DFT-PBEsol run on CuMoZrHf (No. 216) finished: intrinsic resistivity at 300 K = 18.0 uOhm cm
DFT-r2SCAN run on Ti2GeSi (No. 51) finished: intrinsic resistivity at 300 K = 21.0 uOhm cm
DFT-PBEsol run on rock salt HfN, biaxial ε∥ = -1%, (111) plane finished: intrinsic resistivity at 300 K = 10.6 uOhm cm; vs experiment: unstrained HfN (rock-salt, Fm-3m): resistivity 33 μΩ cm (bulk, approximate)
DFT-PBEsol run on PtMg2Sr (No. 160) finished: intrinsic resistivity at 300 K = 19.8 uOhm cm
DFT-r2SCAN run on RuHfK2O6 (No. 225), at the lattice parameters of K2NbRuO6 finished: intrinsic resistivity at 300 K = 12.6 uOhm cm
DFT-r2SCAN run on SnRuLu (No. 129) finished: intrinsic resistivity at 300 K = 32.6 uOhm cm
DFT-r2SCAN run on RhRu2 (No. 194) finished: intrinsic resistivity at 300 K = 8.9 uOhm cm
DFT-PBEsol run on AlLi2BaS4 (No. 23) (remark: doubtful) finished: intrinsic resistivity at 300 K = 359.0 uOhm cm
DFT-r2SCAN run on Zn6Ta2Sc (No. 191) (remark: doubtful) finished: intrinsic resistivity at 300 K = 60.0 uOhm cm
DFT-r2SCAN run on V2LaSi2C (No. 123), at the lattice parameters of LaMo2Si2C finished: intrinsic resistivity at 300 K = 63.5 uOhm cm
DFT-r2SCAN run on GaSrSi (No. 109) finished: intrinsic resistivity at 300 K = 85.2 uOhm cm
DFT-PBEsol run on Hf2Al (P63/mmc), on the lattice of Nb2Al finished: intrinsic resistivity at 300 K = 34.1 uOhm cm
DFT-r2SCAN run on ZnLuCa (No. 107) finished: intrinsic resistivity at 300 K = 33.8 uOhm cm
DFT-r2SCAN run on Zr2CSn (No. 166) finished: intrinsic resistivity at 300 K = 25.9 uOhm cm
DFT-PBEsol run on AgIrPt2 (No. 47) finished: intrinsic resistivity at 300 K = 20.0 uOhm cm
DFT-r2SCAN run on YTiAl (P4/nmm) finished: intrinsic resistivity at 300 K = 91.1 uOhm cm
DFT-PBEsol run on Ti4C2AsP (No. 187) finished: intrinsic resistivity at 300 K = 40.1 uOhm cm
DFT-PBEsol run on V2Ta2CN3 (No. 25) finished: intrinsic resistivity at 300 K = 26.2 uOhm cm
DFT-r2SCAN run on Ni3RuSi8 (No. 221), (001) biaxial strain, ε∥ = +2.4%, ε⊥ = 0 finished: intrinsic resistivity at 300 K = 14.3 uOhm cm
DFT-PBEsol run on LaAu4In2 (I4/mmm) finished: intrinsic resistivity at 300 K = 20.6 uOhm cm
DFT-r2SCAN run on In3Rh2Sc3 (No. 189) finished: intrinsic resistivity at 300 K = 26.2 uOhm cm
DFT-r2SCAN run on Ru2LaSrGe2 (No. 99) finished: intrinsic resistivity at 300 K = 79.9 uOhm cm
DFT-PBEsol run on TiW (Imma) finished: intrinsic resistivity at 300 K = 20.9 uOhm cm
DFT-PBEsol run on MgSi (No. 11) finished: intrinsic resistivity at 300 K = 17.8 uOhm cm
DFT-r2SCAN run on InNi2Ag (No. 194) (remark: doubtful) finished: intrinsic resistivity at 300 K = 12.4 uOhm cm
DFT-r2SCAN run on TiNb2Mo2N5 (P3m1) finished: intrinsic resistivity at 300 K = 71.3 uOhm cm
DFT-r2SCAN run on W2P3 (P-6m2) finished: intrinsic resistivity at 300 K = 36.9 uOhm cm
DFT-r2SCAN run on NiCuRu2 (No. 25) finished: intrinsic resistivity at 300 K = 13.0 uOhm cm
DFT-PBEsol run on Mo3C2 (No. 167) (remark: doubtful) finished: intrinsic resistivity at 300 K = 66.8 uOhm cm; vs experiment: Mo3C2 (phase not stated): resistivity 49 μΩ cm (298 K)
DFT-r2SCAN run on NbHfSi2As2 (No. 99) finished: intrinsic resistivity at 300 K = 23.9 uOhm cm
DFT-PBEsol run on Zr2Al3 (P4/m) finished: intrinsic resistivity at 300 K = 34.8 uOhm cm
DFT-PBEsol run on Al4NiRhRu2 (No. 25), uniaxial strain ε = -1% along [100] finished: intrinsic resistivity at 300 K = 5.4 uOhm cm